First-principles data

[transition-state theory with Eckart tunneling on ωB97M-V//ωB97X-D3(BJ)] reaction IrH(CO)4(g) + SiH4(g) → Ir(SiH3)(CO)4(g) + H2(g) (remark: not checked against measurements): log10(k∞/k_coll) at 100 °C = -37.7, log10(k∞/k_coll) at 200 °C = -30.7, log10(k∞/k_coll) at 300 °C = -26.0, log10(k∞/k_coll) at 400 °C = -22.7